{"compound": "monoclinic Sc₅SiTe₅", "space_group": "C2/m", "method": "r2SCAN+rVV10", "elongation of the equilibrium shape": 1.13, "flatness of the equilibrium shape": 1.095, "share of the equilibrium shape on its main form of face [%]": 36, "mean surface energy of the equilibrium shape [J/m²]": 0.62, "formation energy of a 5 nm particle [eV per atom]": -1.168, "sphericity of the equilibrium shape": 0.83}
{"compound": "orthorhombic Ca₂In", "space_group": "Pnma", "method": "DFT-r2SCAN", "elongation of the equilibrium shape": 1.01, "flatness of the equilibrium shape": 1.081, "share of the equilibrium shape on its main form of face [%]": 20, "mean surface energy of the equilibrium shape [J/m²]": 0.69, "formation energy of a 5 nm particle [eV per atom]": -0.296, "sphericity of the equilibrium shape": 0.96}
{"compound": "orthorhombic BaCe₂O₄", "space_group": "Pnma", "method": "DFT-r2SCAN", "elongation of the equilibrium shape": 1.14, "flatness of the equilibrium shape": 1.06, "share of the equilibrium shape on its main form of face [%]": 27, "mean surface energy of the equilibrium shape [J/m²]": 0.79, "formation energy of a 5 nm particle [eV per atom]": -3.322, "sphericity of the equilibrium shape": 0.92}
{"compound": "Li3Ba3In", "space_group": "Cmcm", "method": "DFT-r2SCAN", "elongation of the equilibrium shape": 1.06, "flatness of the equilibrium shape": 1.037, "share of the equilibrium shape on its main form of face [%]": 28, "mean surface energy of the equilibrium shape [J/m²]": 0.38, "formation energy of a 5 nm particle [eV per atom]": -0.060, "sphericity of the equilibrium shape": 0.96}
{"compound": "B20 CoSi", "space_group": "P213", "method": "r2SCAN+rVV10", "elongation of the equilibrium shape": 1, "flatness of the equilibrium shape": 1, "mean surface energy of the equilibrium shape [J/m²]": 2.502, "formation energy of a 5 nm particle [eV per atom]": -0.299, "sphericity of the equilibrium shape": 0.96}
{"compound": "hexagonal InZr₃N₂", "space_group": "P6₃/mmc", "method": "DFT-r2SCAN", "elongation of the equilibrium shape": 1.2, "flatness of the equilibrium shape": 1, "share of the equilibrium shape on its main form of face [%]": 48.6, "mean surface energy of the equilibrium shape [J/m²]": 1.66, "formation energy of a 5 nm particle [eV per atom]": -1.236, "sphericity of the equilibrium shape": 0.94}
{"compound": "tetragonal Cs₃Pd₂Hg₇", "space_group": "I4/mmm", "method": "r2SCAN+rVV10", "elongation of the equilibrium shape": 1, "flatness of the equilibrium shape": 2.027, "share of the equilibrium shape on its main form of face [%]": 51, "mean surface energy of the equilibrium shape [J/m²]": 0.31, "formation energy of a 5 nm particle [eV per atom]": -0.167}
{"compound": "Y4AlN3", "space_group": "P63/mmc", "method": "DFT-r2SCAN", "elongation of the equilibrium shape": 1.09, "flatness of the equilibrium shape": 1, "mean surface energy of the equilibrium shape [J/m²]": 1.475, "formation energy of a 5 nm particle [eV per atom]": -1.311, "sphericity of the equilibrium shape": 0.95}
{"compound": "tetragonal Zr₄NiP", "space_group": "P4/mcc", "method": "DFT-r2SCAN", "elongation of the equilibrium shape": 1, "flatness of the equilibrium shape": 1.044, "share of the equilibrium shape on its main form of face [%]": 45, "mean surface energy of the equilibrium shape [J/m²]": 1.81, "formation energy of a 5 nm particle [eV per atom]": -0.439, "sphericity of the equilibrium shape": 0.97}
{"compound": "trigonal TbRh₃Sn₂", "space_group": "P3̄m1", "method": "DFT-r2SCAN", "elongation of the equilibrium shape": 1, "flatness of the equilibrium shape": 1.323, "share of the equilibrium shape on its main form of face [%]": 61, "mean surface energy of the equilibrium shape [J/m²]": 1.10, "formation energy of a 5 nm particle [eV per atom]": -0.549, "sphericity of the equilibrium shape": 0.91}
{"compound": "tetragonal Fe₄Co₅", "space_group": "I4/mmm", "method": "DFT-r2SCAN", "elongation of the equilibrium shape": 1.03, "flatness of the equilibrium shape": 1, "mean surface energy of the equilibrium shape [J/m²]": 2.65, "formation energy of a 5 nm particle [eV per atom]": 0.092, "sphericity of the equilibrium shape": 0.95}
{"compound": "hexagonal Zr₅Sn₄", "space_group": "P6₃/mcm", "method": "r2SCAN+rVV10", "elongation of the equilibrium shape": 1, "flatness of the equilibrium shape": 1.1, "share of the equilibrium shape on its main form of face [%]": 49, "mean surface energy of the equilibrium shape [J/m²]": 1.669, "formation energy of a 5 nm particle [eV per atom]": -0.406, "sphericity of the equilibrium shape": 0.96}
{"compound": "monoclinic La₃CuO₆", "space_group": "P2/m", "method": "r2SCAN+U", "elongation of the equilibrium shape": 1.01, "flatness of the equilibrium shape": 1.26, "share of the equilibrium shape on its main form of face [%]": 54, "mean surface energy of the equilibrium shape [J/m²]": 0.90, "formation energy of a 5 nm particle [eV per atom]": -2.912, "sphericity of the equilibrium shape": 0.885}
{"compound": "orthorhombic BiSc₅Te₄", "space_group": "Immm", "method": "DFT-r2SCAN", "elongation of the equilibrium shape": 1, "flatness of the equilibrium shape": 1.007, "mean surface energy of the equilibrium shape [J/m²]": 0.43, "formation energy of a 5 nm particle [eV per atom]": -1.085}
{"compound": "hexagonal NbFeB", "space_group": "P6̄2m", "method": "DFT-r2SCAN", "elongation of the equilibrium shape": 1, "flatness of the equilibrium shape": 1.02, "share of the equilibrium shape on its main form of face [%]": 42.4, "mean surface energy of the equilibrium shape [J/m²]": 3.18, "formation energy of a 5 nm particle [eV per atom]": -0.231, "sphericity of the equilibrium shape": 0.97}
{"compound": "orthorhombic Tb₃P₂S", "space_group": "Immm", "method": "r2SCAN+rVV10", "elongation of the equilibrium shape": 1, "flatness of the equilibrium shape": 1.003, "mean surface energy of the equilibrium shape [J/m²]": 0.99, "formation energy of a 5 nm particle [eV per atom]": -1.914, "sphericity of the equilibrium shape": 0.81}
{"compound": "CaZnSi", "space_group": "P63/mmc", "method": "r2SCAN+rVV10", "elongation of the equilibrium shape": 1, "flatness of the equilibrium shape": 1.12, "share of the equilibrium shape on its main form of face [%]": 26, "mean surface energy of the equilibrium shape [J/m²]": 1.228, "formation energy of a 5 nm particle [eV per atom]": -0.334, "sphericity of the equilibrium shape": 0.97}
{"compound": "orthorhombic Ca₂SnO₄", "space_group": "Pbam", "method": "DFT-r2SCAN", "elongation of the equilibrium shape": 1.436, "flatness of the equilibrium shape": 1.07, "share of the equilibrium shape on its main form of face [%]": 37, "mean surface energy of the equilibrium shape [J/m²]": 1.16, "formation energy of a 5 nm particle [eV per atom]": -2.605, "sphericity of the equilibrium shape": 0.90}
{"compound": "tetragonal HgZnSn₂Sb₄", "space_group": "I4̄", "method": "r2SCAN+rVV10", "elongation of the equilibrium shape": 1.14, "flatness of the equilibrium shape": 1, "mean surface energy of the equilibrium shape [J/m²]": 0.57, "formation energy of a 5 nm particle [eV per atom]": 0.124, "sphericity of the equilibrium shape": 0.97}
{"compound": "orthorhombic Ba₃Cd₂In₃", "space_group": "Cmcm", "method": "r2SCAN+rVV10", "elongation of the equilibrium shape": 1.11, "flatness of the equilibrium shape": 1.11, "share of the equilibrium shape on its main form of face [%]": 22, "mean surface energy of the equilibrium shape [J/m²]": 0.64, "formation energy of a 5 nm particle [eV per atom]": -0.335, "sphericity of the equilibrium shape": 0.93}
{"compound": "T′-La₂CuO₄", "space_group": "I4/mmm", "method": "r2SCAN+rVV10", "elongation of the equilibrium shape": 1, "flatness of the equilibrium shape": 1.178, "mean surface energy of the equilibrium shape [J/m²]": 1.18, "formation energy of a 5 nm particle [eV per atom]": -2.792, "sphericity of the equilibrium shape": 0.93}
{"compound": "monoclinic Sc₂Hf₂N₃", "space_group": "C2/m", "method": "DFT-r2SCAN", "elongation of the equilibrium shape": 1.03, "flatness of the equilibrium shape": 1.08, "share of the equilibrium shape on its main form of face [%]": 64, "mean surface energy of the equilibrium shape [J/m²]": 1.63, "formation energy of a 5 nm particle [eV per atom]": -1.600, "sphericity of the equilibrium shape": 0.83}
{"compound": "tetragonal CaCo₂P₂", "space_group": "I4/mmm", "method": "DFT-r2SCAN", "elongation of the equilibrium shape": 1, "flatness of the equilibrium shape": 1.472, "share of the equilibrium shape on its main form of face [%]": 37, "mean surface energy of the equilibrium shape [J/m²]": 1.25, "formation energy of a 5 nm particle [eV per atom]": -0.717, "sphericity of the equilibrium shape": 0.93}
{"compound": "monoclinic CuCd₂InSe₄", "space_group": "Cm", "method": "r2SCAN+rVV10", "elongation of the equilibrium shape": 1.38, "flatness of the equilibrium shape": 1.021, "share of the equilibrium shape on its main form of face [%]": 19, "mean surface energy of the equilibrium shape [J/m²]": 0.50, "formation energy of a 5 nm particle [eV per atom]": -0.498, "sphericity of the equilibrium shape": 0.94}
{"compound": "orthorhombic CaMgAu", "space_group": "Pnma", "method": "DFT-r2SCAN", "elongation of the equilibrium shape": 1.04, "flatness of the equilibrium shape": 1.04, "share of the equilibrium shape on its main form of face [%]": 27, "mean surface energy of the equilibrium shape [J/m²]": 0.792, "formation energy of a 5 nm particle [eV per atom]": -0.539, "sphericity of the equilibrium shape": 0.95}
{"compound": "monoclinic ZrNbO₄", "space_group": "C2/m", "method": "DFT-r2SCAN", "elongation of the equilibrium shape": 1.158, "flatness of the equilibrium shape": 1.05, "share of the equilibrium shape on its main form of face [%]": 30, "mean surface energy of the equilibrium shape [J/m²]": 0.96, "formation energy of a 5 nm particle [eV per atom]": -3.045, "sphericity of the equilibrium shape": 0.89}
{"compound": "orthorhombic Nb₅Ir", "space_group": "Cmmm", "method": "DFT-r2SCAN", "elongation of the equilibrium shape": 1, "flatness of the equilibrium shape": 1, "share of the equilibrium shape on its main form of face [%]": 38.1, "mean surface energy of the equilibrium shape [J/m²]": 2.60, "formation energy of a 5 nm particle [eV per atom]": 0.049, "sphericity of the equilibrium shape": 0.96}
{"compound": "trigonal NaPt₂Se₃", "space_group": "P3̄m1", "method": "r2SCAN+rVV10", "elongation of the equilibrium shape": 1, "flatness of the equilibrium shape": 3.38, "share of the equilibrium shape on its main form of face [%]": 59, "mean surface energy of the equilibrium shape [J/m²]": 0.558, "formation energy of a 5 nm particle [eV per atom]": -0.512, "sphericity of the equilibrium shape": 0.73}
{"compound": "monoclinic Cr₃Rh₇", "space_group": "C2/m", "method": "DFT-r2SCAN", "elongation of the equilibrium shape": 1.01, "flatness of the equilibrium shape": 1.013, "mean surface energy of the equilibrium shape [J/m²]": 2.30, "formation energy of a 5 nm particle [eV per atom]": 0.108, "sphericity of the equilibrium shape": 0.93}
{"compound": "tetragonal Cu₈Sn", "space_group": "I4/mmm", "method": "r2SCAN+rVV10", "elongation of the equilibrium shape": 1.04, "flatness of the equilibrium shape": 1, "share of the equilibrium shape on its main form of face [%]": 44, "mean surface energy of the equilibrium shape [J/m²]": 1.566, "formation energy of a 5 nm particle [eV per atom]": 0.183, "sphericity of the equilibrium shape": 0.95}
{"compound": "tetragonal SrPtIn₆", "space_group": "P4/mmm", "method": "r2SCAN+rVV10", "elongation of the equilibrium shape": 1, "flatness of the equilibrium shape": 1.17, "share of the equilibrium shape on its main form of face [%]": 38, "mean surface energy of the equilibrium shape [J/m²]": 0.82, "formation energy of a 5 nm particle [eV per atom]": -0.306, "sphericity of the equilibrium shape": 0.95}
{"compound": "tetragonal Ac₅GeTe₄", "space_group": "I4/m", "method": "r2SCAN+rVV10", "elongation of the equilibrium shape": 1, "flatness of the equilibrium shape": 1.019, "share of the equilibrium shape on its main form of face [%]": 48, "mean surface energy of the equilibrium shape [J/m²]": 0.65, "formation energy of a 5 nm particle [eV per atom]": -1.467, "sphericity of the equilibrium shape": 0.85}